First-principles data

Formula	Space group	System	Method	Remark	Result
Si(100)-(2×1), with one H on each dimer atom	-	reaction SiHCl3 → SiHCl2* + Cl* (opening one of the surface's Si-Si bonds), 1.18 nm² cell	optB88-vdW//r2SCAN+rVV10	not checked against measurements	reaction energy (from the separated reactants to the adsorbed products) -0.21 eV
OH-terminated α-cristobalite SiO2(101), 4.9 single SiOH/nm²	-	reaction O-Si(SiCl3)Cl2* + H2O → O-Si(SiCl3)Cl(OH)* + HCl (co-reactant's ligand exchange; following O-H* + Si2Cl6 → O-Si(SiCl3)Cl2* + HCl; the grafted Si is bonded to one O of the surface; SiCl3 = trichlorosilyl), in-plane supercell area 1.63 nm²	transition-state theory on r2SCAN+rVV10	this method missed its lab check on barriers	log10 of the rate of crossing the barrier in s⁻¹ (from the gas at 1 Torr, per free site, 100 °C) 2.5; log10 of the rate of crossing the barrier in s⁻¹ (from the gas at 1 Torr, per free site, 200 °C) 2.4; log10 of the rate of crossing the barrier in s⁻¹ (from the gas at 1 Torr, per free site, 300 °C) 2.4; log10 of the rate of crossing the barrier in s⁻¹ (from the gas at 1 Torr, per free site, 400 °C) 2.4; log10 of the rate constant of crossing the barrier in s⁻¹ (from the adsorbed state, 100 °C) 4.9; log10 of the rate constant of crossing the barrier in s⁻¹ (from the adsorbed state, 200 °C) 6.5
wurtzite CoO(0001) with 5.7 bridging OH per nm² (a model of cobalt's native oxide)	-	reaction MoF6 → MoF5* + F*, 1.40 nm² cell, gas at 10 Pa	transition-state theory on HSE06-D3(BJ)//r2SCAN+rVV10	r2SCAN+rVV10 missed its lab check on sticking probabilities; a higher saddle may lie on the way; a lower path may exist; a structure isn't fully relaxed; its electronic state is in doubt; other bonds change too; the saddle may be that of another motion	log10 of the reverse rate constant in s⁻¹ (250 °C) 9.1
amorphous InGaZnO4 (cooled at 3 K/ps)	-	O atom (bonded to 2 In and 2 Zn; 3.66 Å from the defect) at interstitial H (charge -1; as a hydroxyl; nearest metals Zn at 2.5 Å, Zn at 2.6 Å, Ga at 2.7 Å, Zn at 2.8 Å and Ga at 3.2 Å)	LAK on r2SCAN geometries	such values missed their lab check; a learned potential made the glass; metals trap two of the electrons, and in HSE06 such forms are almost never as stable as charge +1; includes a lasting rearrangement of the glass	quadrupole coupling C_Q of ¹⁷O 2.87 MHz
cleavage of the Si–O bond of the borosilicate glass model cluster SiF3-OB(OH)3⁻ by aqueous H3PO4	-	3 extra explicit H2O, [etchant] = 1 M, associative pathway	ωB97M-V/C-PCM//B3LYP-D4	this method missed its lab check; in ωB97M-V/SMD it lies below a neighboring minimum, so is no barrier from that side	Gibbs energy of the fourth transition state relative to the separated reactants (2 H transfers, 25 °C) -1.0 kJ/mol
the gas-phase ion-pair formation e⁻ + RuMe3 → RuMe2⁺ + CH3⁻ + e⁻	-	-	B2GP-PLYP-D3(BJ)//ωB97X-D3(BJ)	not checked against measurements	thermochemical threshold energy at 0 K 9.82 eV
Ta	Im-3m	randomly placed Al atoms on Ta sites, 12.0 per 100 lattice sites, atoms at rest, averaged over directions	PBEsol + Kubo-Greenwood	not checked against measurements	residual resistivity 58.6 μΩ cm; residual resistivity per defect concentration 4.9 μΩ cm per % of sites
C substituting for N at the 180° domain wall on (21-30) in wurtzite AlN	-	array of kinks spaced 2.5 cells apart on an IDB*, wall moves as the kinks move, defect of charge -1, wall area 82 Å²/defect	r2SCAN+rVV10	not checked against measurements; uncorrected for its images' field, which can attract the wall	binding energy to the wall (positive if they attract) 0.014 eV; size of its energy difference between the two domains 0.000 eV